Simulation summary

| formula | method | result |
|---|---|---|
| gas-phase reaction GeH3(vinyl) → GeH4 + C2H2 | PBE0-D3(BJ) | magnitude of the transition state's imaginary frequency 675 cm-1; C-H distance in the transition state (breaking bond) 1.276 Å; Ge-C distance in the transition state (breaking bond) 2.964 Å; Ge-H distance in the transition state (forming bond) 1.716 Å |
| gas-phase reaction MgMe2 + H2O → MgMe(OH) + CH4 | PBE0-D3(BJ) | magnitude of the transition state's imaginary frequency 914 cm-1; O-H distance in the transition state (breaking bond) 1.143 Å; Mg-C distance in the transition state (breaking bond) 2.234 Å; C-H distance in the transition state (forming bond) 1.541 Å; Mg-O distance in the transition state (forming bond) 1.971 Å |
| gas-phase reaction HfF4 + H2O → HfF3(OH) + HF | PBE0-D3(BJ) | magnitude of the transition state's imaginary frequency 359 cm-1; O-H distance in the transition state (breaking bond) 1.289 Å; Hf-F distance in the transition state (breaking bond) 2.239 Å; F-H distance in the transition state (forming bond) 1.076 Å; Hf-O distance in the transition state (forming bond) 2.054 Å |
| gas-phase reaction Zn(NMe2)2 + H2O → Zn(NMe2)(OH) + HNMe2 | PBE0-D3(BJ) | magnitude of the transition state's imaginary frequency 923 cm-1; O-H distance in the transition state (breaking bond) 1.168 Å; Zn-N distance in the transition state (breaking bond) 1.944 Å; N-H distance in the transition state (forming bond) 1.355 Å; Zn-O distance in the transition state (forming bond) 2.090 Å |
| gas-phase reaction W(NEt2)6 + NH3 → W(NH2)(NEt2)5 + HNEt2 | PBE0-D3(BJ) | magnitude of the transition state's imaginary frequency 151 cm-1; N-H distance in the transition state (breaking bond) 1.017 Å; W-N distance in the transition state (breaking bond) 2.627 Å; N-H distance in the transition state (forming bond) 1.856 Å; W-N distance in the transition state (forming bond) 2.318 Å |
| gas-phase reaction Ba(OtBu)2 → Ba(OH)(OtBu) + Me2C=CH2 | PBE0-D3(BJ) | magnitude of the transition state's imaginary frequency 1017 cm-1; C-H distance in the transition state (breaking bond) 1.646 Å; O-C distance in the transition state (breaking bond) 1.532 Å; O-H distance in the transition state (forming bond) 1.088 Å |
| the gas-phase reaction Al(CH3CH(CH3)O)(N(CH3)2)2 → AlH(CH3CH(CH3)O)(N(CH3)2) + CH3NCH2 | PBE0-D3(BJ) | magnitude of the transition state's imaginary frequency 536 cm-1; C-H distance in the transition state (breaking bond) 1.774 Å; Al-N distance in the transition state (breaking bond) 1.966 Å; Al-H distance in the transition state (forming bond) 1.717 Å |
| the gas-phase reaction S(NEt2)2 → SH(NEt2) + EtN=CHMe | PBE0-D3(BJ) | magnitude of the transition state's imaginary frequency 505 cm-1; C-H distance in the transition state (breaking bond) 1.301 Å; S-N distance in the transition state (breaking bond) 2.380 Å; S-H distance in the transition state (forming bond) 1.693 Å |
| gas-phase reaction SeH(NEtMe) → SeH(NHMe) + C2H4 | PBE0-D3(BJ) | magnitude of the transition state's imaginary frequency 1246 cm-1; C-H distance in the transition state (breaking bond) 1.673 Å; N-C distance in the transition state (breaking bond) 1.544 Å; N-H distance in the transition state (forming bond) 1.162 Å |
| the gas-phase reaction Sn(iPr)(NMe2)3 → SnH(iPr)(NMe2)2 + MeN=CH2 | PBE0-D3(BJ) | magnitude of the transition state's imaginary frequency 815 cm-1; C-H distance in the transition state (breaking bond) 1.474 Å; Sn-N distance in the transition state (breaking bond) 2.449 Å; Sn-H distance in the transition state (forming bond) 1.955 Å |
| the gas-phase reaction MoO2Br2 + H2 → MoO2HBr + HBr | PBE0-D3(BJ) | magnitude of the transition state's imaginary frequency 173 cm-1; H-H distance in the transition state (breaking bond) 1.231 Å; Mo-Br distance in the transition state (breaking bond) 2.974 Å; Br-H distance in the transition state (forming bond) 1.534 Å; Mo-H distance in the transition state (forming bond) 1.772 Å |
| the gas-phase reaction Zn(iPr)2 → ZnH(iPr) + propene | PBE0-D3(BJ) | magnitude of the transition state's imaginary frequency 854 cm-1; C-H distance in the transition state (breaking bond) 1.633 Å; Zn-C distance in the transition state (breaking bond) 2.093 Å; Zn-H distance in the transition state (forming bond) 1.671 Å |